Simulation summary

HSEsol gives cubic Li3Ga [No. 225] (P = 3 GPa) an average volume per atom of 14.3 Å^3/atom.